formula  space group  case  method  remark  result
monoclinic hafnium oxide  -  La replacing Hf (La_Hf), charge -1, atom: Hf with 7 O at 2.04 to 2.26 Å, 3.4 Å from the defect  r2SCAN ΔSCF  such values missed their lab check, which had only other elements; the frozen core may make Hf's shifts 10 to 20% too large  binding-energy shift of the Hf 4f photoemission peak from its position in the defect-free material -0.35 eV; initial-state term of ΔE_B(Hf 4f) (defective minus perfect crystal) -0.32 eV; screening contribution to the Hf 4f binding-energy shift with respect to the pristine crystal -0.03 eV
tetragonal hafnium silicate (HfSiO₄)  #141  Zn replacing Hf (Zn_Hf), charge -2, atom: Hf with 8 O at 2.02 to 2.31 Å, 3.5 Å from the defect  PBEsol ΔSCF on r2SCAN geometries  such values missed their lab check, which had only other elements; the frozen core may make Hf's shifts 10 to 20% too large  binding-energy shift of the Hf 4f photoemission peak from its position in the defect-free material -0.74 eV